DFT results

PBEsol+DMFT predicts that nickel monotelluride (NiTe) in No. 166 (+1% [1-100] uniaxial strain) has a max. long-lived d moment (PM state) of 0.069 μB, a maximum instantaneous local moment of a d shell of 1.008 μB and a quasiparticle mass enhancement 1/Z of 1.324.

PBEsol+DMFT predicts that molybdenum monophosphide (MoP) in No. 187 (shear strain of +3% between the [0001] and [11-20] directions) has a max. long-lived d moment (PM state) of 0.077 μB, a maximum instantaneous local moment of a d shell of 1.716 μB and a quasiparticle mass enhancement 1/Z of 1.089.

PBEsol+DMFT gives MgTiAuPt in No. 216 a max. long-lived d moment (PM state) of 0.250 μB, a maximum instantaneous local moment of a d shell of 1.644 μB and a quasiparticle mass enhancement 1/Z of 1.187.

PBEsol+DMFT gives ordered Ti₀.₅Zr₀.₅TaSi in No. 107 a max. long-lived d moment (PM state) of 0.094 μB, a maximum instantaneous local moment of a d shell of 1.614 μB and a quasiparticle mass enhancement 1/Z of 1.051.

PBEsol+DMFT gives La₂MnSn in No. 160 (remark: not the ground state) a max. long-lived d moment (PM state) of 3.610 μB and a maximum instantaneous local moment of a d shell of 3.739 μB.

PBEsol+DMFT gives VCuZn6 in P4/mmm a max. long-lived d moment (PM state) of 1.415 μB, a maximum instantaneous local moment of a d shell of 2.424 μB and a quasiparticle mass enhancement 1/Z of 1.949.

PBEsol+DMFT predicts that Fe5Ni in P4/mmm (+3% uniaxial strain along [001], other dimensions held) (remark: not the ground state) has a max. long-lived d moment (PM state) of 2.056 μB and a maximum instantaneous local moment of a d shell of 2.513 μB.

PBEsol+DMFT gives RuAg4 in R-3m a max. long-lived d moment (PM state) of 0.673 μB, a maximum instantaneous local moment of a d shell of 1.716 μB and a quasiparticle mass enhancement 1/Z of 1.531.

PBEsol+DMFT predicts that YCoSi in P4/nmm has a max. long-lived d moment (PM state) of 0.207 μB, a maximum instantaneous local moment of a d shell of 1.395 μB and a quasiparticle mass enhancement 1/Z of 1.150.

PBEsol+DMFT gives V₂PtS₄Se₂ in No. 156 (in the unit cell of Sn₂PtS₄Se₂) a max. long-lived d moment (PM state) of 1.371 μB, a maximum instantaneous local moment of a d shell of 2.073 μB and a quasiparticle mass enhancement 1/Z of 2.317.

PBEsol+DMFT predicts that FeSi-type cobalt monosilicide (-2.4% [110] uniaxial strain) has a max. long-lived d moment (PM state) of 0.068 μB, a maximum instantaneous local moment of a d shell of 1.311 μB and a quasiparticle mass enhancement 1/Z of 1.268.

PBEsol+DMFT predicts that ScRuGa in No. 74 has a max. long-lived d moment (PM state) of 0.140 μB, a maximum instantaneous local moment of a d shell of 1.492 μB and a quasiparticle mass enhancement 1/Z of 1.139.